Calculated properties

[r²SCAN] an O vacancy with added 2 H near the interface of amorphous Al2O3 on amorphous SiO2, 1.2 Å into the amorphous Al2O3 from interface 1 (remark: one site in one model; includes a wider rearrangement of the stack; an unsure charge correction; a lower structure may be missing; the passivant doesn't stay bonded at the defect; not checked against measurements): BE (positive if bound) vs. 2 separate interstitial H 2.1 Å into a-Al₂O₃, EF set at the a-Al₂O₃ VBM = -0.08 eV